Computed values

compound; symmetry; method; net magnetic moment μ [μB per atom]
trigonal YGd₂H₄; P3̄m1, trigonal; r²SCAN; 0.00